Calculations on YScO4 (space group Cm) with WC yield a theoretical minimum direct band gap of 3.582 eV.
With HSE, we obtain for monoclinic ordered Sn₀.₂₅Ge₀.₂₅Si₀.₅O₂ (space group Pm) (lattice fixed to that of TiGeSi₂O₈) a theoretical minimum direct band gap of 4.910 eV and a direction-averaged hole mass m_h (harmonic mean) of 1.324 mₑ.
Calculations on tetragonal magnesium acetylide (MgC₂) (space group P4₂/mnm) (under biaxial strain of +1.6% in the (001) plane) with DD-RSH-CAM yield a theoretical minimum direct band gap of 4.942 eV and a median of the optical transition energies of 8.996 eV.
Calculations on double perovskite Ba2YSbO6 (space group Fm-3m) (+2.25% shear strain between [110] and [001]) with HSE yield a theoretical minimum direct band gap of 5.735 eV, a strain energy E_s of 1.769 meV/atom and a τ of 1.695 GPa.
With optPBE-vdW, we obtain for monoclinic W₃Se₄STe (space group Cm) a theoretical minimum direct band gap of 1.462 eV.
Calculations on tetragonal cadmium aluminate (CdAl₂O₄) (space group P-42m) with optB88-vdW yield a theoretical minimum direct band gap of 2.520 eV.
Calculations on orthorhombic ordered In₀.₅Ga₀.₅P₀.₅As₀.₅ (space group Pmn2₁) with SCAN yield a theoretical minimum direct band gap of 0.794 eV.
With GW (G0W0@r²SCAN), we obtain for cubic RbPbRhF₆ (space group F-43m) a theoretical minimum direct band gap of 4.260 eV.
With GGA-PBEsol, we obtain for monoclinic ordered Ca₃As₁.₅P₀.₅ (space group Cm) (lattice fixed to that of Sr₆As₃P) a theoretical minimum direct band gap of 0.723 eV.
Calculations on rhombohedral SnGe₁₁Si₂ (space group R3m) (at 6 GPa) with GW (G0W0@HSE06) (remark: doubtful) yield a theoretical minimum direct band gap of 0.831 eV.
With DFT-LDA, we obtain for triclinic C₉H₇As₃ (space group P-1) (at 1 GPa) a theoretical minimum direct band gap of 0.708 eV.
Calculations on tetragonal Y₂SiCrO₈ (space group I-4) (at 2 GPa) with revPBE0 yield a theoretical minimum direct band gap of 2.857 eV and a median of the optical transition energies of 8.630 eV.
With rev-vdW-DF2, we obtain for orthorhombic BaSeCl (space group Immm) a theoretical minimum direct band gap of 1.653 eV.
Calculations on HfSnS4 (space group C2/m) (-3% biaxial strain in the (100) plane) with HSE06+D3 yield a theoretical minimum direct band gap of 1.936 eV, a strain energy E_s of 22.25 meV/atom and an average in-plane stress (σ_xx + σ_yy)/2 (tensile > 0) of -5.245 GPa.
With r²SCAN50, we obtain for rhombohedral NaAlS₂ (space group R3m) a theoretical minimum direct band gap of 6.179 eV and a median of the optical transition energies of 10.20 eV.
Calculations on tetragonal NaBaAgGeS₄ (space group I-4) (lattice fixed to that of NaBaAgSnS₄) with HSE yield a theoretical minimum direct band gap of 2.895 eV and a direction-averaged hole mass m_h (harmonic mean) of 1.079 mₑ.
With LDA+U, we obtain for triclinic ordered AuAl₀.₂₅Ga₀.₇₅O₂ (space group P1) (remark: doubtful: the gap is so narrow that the bands may be crossed or inverted) a theoretical minimum direct band gap of 0.141 eV.
With HSE, we obtain for orthorhombic PbHg₃STe₃ (space group Pmm2) a theoretical minimum direct band gap of 1.406 eV.
Calculations on tetragonal Ga₂Se₂Te (space group I4₁md) with evGW0@r²SCAN yield a theoretical minimum direct band gap of 3.220 eV.
With HSE06@PBE, we obtain for trigonal ordered W₀.₅Mo₀.₅S₀.₂₅Se₁.₇₅ (space group P3m1) (under biaxial strain of +1% in the (0001) plane) a theoretical minimum direct band gap of 1.082 eV.
With HSE, we obtain for MgCd2Zn4Te7 (space group R3m) a theoretical minimum direct band gap of 1.779 eV.
With HSE, we obtain for orthorhombic calcium scandate (CaSc₂O₄) (space group Pnma) (+3% [010] uniaxial strain) a theoretical minimum direct band gap of 5.210 eV.
Calculations on orthorhombic BeHgZn₃Te₅ (space group Imm2) with SCAN+rVV10 yield a theoretical minimum direct band gap of 1.163 eV.
With HSE, we obtain for BaSrScSbO6 (space group R3) (on the lattice of BaSrScBiO6) a theoretical minimum direct band gap of 5.105 eV.